Compound & Symmetry & System & Functional & Remark & Result \\
\hline
U2Ni3Al & P63/mmc & (10-10) surface, 4.5 Å film & r2SCAN meta-GGA & - & density of states within about 0.2 eV of the Fermi level 0.896 states/eV per atom; spin polarisation near the Fermi level 39.90 %; largest spin moment on one atom 2.457 μB \\
MgAgBi & F-43m & (110) surface, 7.0 Å film & DFT-LDA & doubtful: it includes the strain energy of another functional's geometry & surface energy 0.70 J/m² \\
MoSTe & Pnma & point defect Br_S, 1 in 8 & r2SCAN+rVV10 & - & substitution energy 1.53 eV \\
PdSnS & Pca2_1 & point defect Sn_i[0], 24-atom cell, from the pure elements & MS0 & doubtful: it includes the strain energy of another functional's geometry & formation energy 4.08 eV \\